Simulation summary

bixbyite Y₂O₃, palladium-for-yttrium substitution (Pd_Y) (site 1 of 2), 1-in-16 replacement by HSE06 → calculated HOMO-LUMO energy gap ΔEHL 2.536 eV, net spin magnetic moment per cell 1 μB, max. atomic spin moment ms 0.586 μB
CdInGaO₄ [Cm, monoclinic], nitrogen-for-oxygen substitution (N_O) (next to 2 Cd, 1 Ga and 1 In), 1-in-16 replacement by LDA → calculated HOMO-LUMO energy gap ΔEHL 0.026 eV
SrTaF₇ [P2₁/m, monoclinic], selenium-for-fluorine substitution (Se_F) (site 3 of 5), 1-in-28 replacement by HSE06 → calculated HOMO-LUMO energy gap ΔEHL 2.484 eV, net spin magnetic moment per cell 1 μB, max. atomic spin moment ms 0.581 μB
ZrSe₃ [P2₁/m, monoclinic], tungsten-for-zirconium substitution (W_Zr), 1-in-12 replacement by HSE06 → calculated HOMO-LUMO energy gap ΔEHL 0.000 eV
ZnV2O4 [R3m], neutral O vacancy (site 2 of 4), 28-atom cell by HSE06 → calculated HOMO-LUMO energy gap ΔEHL 1.526 eV, net spin magnetic moment per cell 16 μB, max. atomic spin moment ms 1.925 μB
PbSnSe₂ [P1̄, triclinic], neutral vacant lead site (Va_Pb) (site 1 of 2), calculated in a cell of 24 atoms by HSE06 → calculated HOMO-LUMO energy gap ΔEHL 0.000 eV
CaCuW₂O₈ [P1̄, triclinic], phosphorus-for-oxygen substitution (P_O) (site 4 of 4), 1-in-32 replacement by r2SCANh → calculated HOMO-LUMO energy gap ΔEHL 1.435 eV, net spin magnetic moment per cell 3 μB, max. atomic spin moment ms 0.744 μB
Sc₃Al₃SiN₅ [Cm, monoclinic], dopants on mutually distant sites by HSE06 → calculated HOMO-LUMO energy gap ΔEHL 0.000 eV
RbGdTe4 [P4/nbm], Sr substituting for Gd, 1 in 4 by PBEsol → calculated HOMO-LUMO energy gap ΔEHL 0.000 eV
CaLaAuSn [F4̄3m, cubic], neutral calcium antisite on the tin site (Ca_Sn), calculated in a cell of 32 atoms by PBEsol → calculated HOMO-LUMO energy gap ΔEHL 0.000 eV
HfSnO4 [Pmmm], Bi substituting for Hf (site 2 of 2), 1 in 4 by r2SCAN+rVV10 → calculated HOMO-LUMO energy gap ΔEHL 0.000 eV
In₅GaP₂Sb₄ [Pmm2, orthorhombic] by PBEsol → calculated HOMO-LUMO energy gap ΔEHL 0.000 eV
LiBi4Nb3O14 [C2/c], neutral O vacancy (site 3 of 7), 44-atom cell by GW (G0W0@r2SCAN) → calculated HOMO-LUMO energy gap ΔEHL 2.194 eV
Sn₂Ge₇Si₃ [Cm, monoclinic] by HSE06 → calculated HOMO-LUMO energy gap ΔEHL 0.101 eV
CdHg₂ZnTe₄ [P4̄m2, tetragonal], neutral tellurium interstitial (Teᵢ), calculated in a cell of 32 atoms by LDA → calculated HOMO-LUMO energy gap ΔEHL 0.000 eV, calculated largest energy gap near the Fermi level 0.235 eV
Ba3In2As4 [C2/m], Pb substituting for In, 1 in 6 by LDA → calculated HOMO-LUMO energy gap ΔEHL 0.000 eV
AgNCO [R3m], neutral H interstitial, 32-atom cell by HSE06 → calculated HOMO-LUMO energy gap ΔEHL 1.813 eV, net spin magnetic moment per cell 1 μB, max. atomic spin moment ms 0.304 μB
Zn₂Sn₂PSb₃ [C2, monoclinic] by optB86b-vdW → calculated HOMO-LUMO energy gap ΔEHL 0.036 eV
K₂RuF₂Cl₄ [C2/m, monoclinic] by HSE12 → calculated HOMO-LUMO energy gap ΔEHL 2.859 eV, max. atomic spin moment ms 1.372 μB
In₄GaB₂As₇ [Imm2, orthorhombic], neutral vacant arsenic site (Va_As) (next to 4 In), calculated in a cell of 28 atoms by HSE06 → calculated HOMO-LUMO energy gap ΔEHL 0.000 eV
Y₂VO₅ [C2/c, monoclinic] by revM06 → calculated HOMO-LUMO energy gap ΔEHL 5.404 eV, max. atomic spin moment ms 0.973 μB
Sn₂GeSi₉ [Pmm2, orthorhombic], aluminum-for-silicon substitution (Al_Si) (site 4 of 9), 1-in-36 replacement by SG4 → calculated HOMO-LUMO energy gap ΔEHL 0.000 eV
In₃GaP₂As₂ [P4̄m2, tetragonal], neutral gallium antisite on the arsenic site (Ga_As) (site 3 of 3), calculated in a cell of 32 atoms by r2SCAN (remark: doubtful: the moment doesn't fit the electron count, so bands are partly filled on this k-mesh) → calculated HOMO-LUMO energy gap ΔEHL 0.000 eV
Ga₆As₅Sb [Pm, monoclinic], neutral copper interstitial (Cuᵢ), calculated in a cell of 48 atoms by LDA → calculated HOMO-LUMO energy gap ΔEHL 0.000 eV